Calculated properties

PBEsol+DMFT at 600 K run on copper iron oxide CuFe₃O₆ [Ia3̄], double counting: following, kelvin: 600 finished: magnetic-ion character at the poorer band edge in DMFT, set to 0 if gapless or if a wide band determines the gap = 0.00 %
r2SCAN meta-GGA run on tungsten beryllium silicide W₂Be₃Si [P6₃/mmc] finished: relative excess of the density of states just below the Fermi level over that just above = -4 %, density of states on the low-DOS side of the Fermi energy = 0.27 per eV per atom